1. MgGeAs2 (001)/NiCl2 (0001) heterointerface: r2SCAN+rVV10 with HSE06 band edges valence offset (film less substrate) 2.41 eV, conduction offset (film less substrate) -0.307 eV
2. GaAsO4 (0001)/SiC2N4 (111) heterointerface: r2SCAN+rVV10 with HSE06 band edges valence offset (film less substrate) -1.16 eV, conduction offset (film less substrate) -1.42 eV